Computed values

- ScRhSi3 (Cmmm), Pt substituting for Rh, 25% Pt: DFT (PBEsol) DOS near EF (about ±0.4 eV) 0.391 states/eV per atom
- trigonal SnNb2MoS8 (P3m1), neutral sulfur vacancy (site 7 of 8), supercell size: 36 atoms: r2SCAN+rVV10 (remark: doubtful) DOS near EF (about ±0.4 eV) 0.340 states/eV per atom, DOS spin polarization near EF -20.09 %, total spin moment per cell 6.4 μ_B, largest local spin magnetic moment μ_spin 0.489 μ_B
- Ta2CrFe (Fm-3m), neutral Ta vacancy, 32-atom cell: mTASK DOS near EF (about ±0.4 eV) 0.723 states/eV per atom, DOS spin polarization near EF -24.75 %, largest local spin magnetic moment μ_spin 2.543 μ_B
- tetragonal BaMg2AgZn (I4mm): HSE06 hybrid DFT DOS near EF (about ±0.4 eV) 0.575 states/eV per atom
- monoclinic Ba4AgGe (C2/c), neutral carbon in an interstitial position, supercell size: 24 atoms: DFT (PBEsol) (remark: doubtful: the average over energy may be far from the value at the Fermi level itself, and can even change the other way) DOS near EF (about ±0.4 eV) 0.952 states/eV per atom
- Ta8Mo (I4/mmm), neutral C interstitial, 27-atom cell: HSE06 hybrid DFT (remark: doubtful) DOS near EF (about ±0.4 eV) 0.861 states/eV per atom
- orthorhombic Mo3VS4Se4 (Imm2), substitutional tungsten impurity at the molybdenum site (next to 4 S and 2 Se), on 1 of 6 sublattice sites: HSE06 hybrid DFT DOS near EF (about ±0.4 eV) 0.210 states/eV per atom
- rhombohedral NbWS4 (R3m), neutral sulfur vacancy (site 7 of 8), supercell size: 36 atoms: r2SCAN+D3(BJ) DOS near EF (about ±0.4 eV) 0.380 states/eV per atom
- AgInS2 (Pmn21), As substituting for S (next to 1 Ag and 3 In), 1 in 16: DFT-LDA DOS near EF (about ±0.4 eV) 0.144 states/eV per atom
- tetragonal PdCu2In (P4/mmm), neutral copper-on-palladium antisite, supercell size: 32 atoms: mTASK DOS near EF (about ±0.4 eV) 0.324 states/eV per atom
- tetragonal Ta2Pt9Al (P4/mmm): r2SCAN+D3(BJ) DOS near EF (about ±0.4 eV) 0.585 states/eV per atom
- tetragonal NiHfP2 (P4/nmm), neutral carbon in an interstitial position, supercell size: 32 atoms: HSE03 (remark: doubtful: the average over energy may be far from the value at the Fermi level itself, and can even change the other way) DOS near EF (about ±0.4 eV) 0.240 states/eV per atom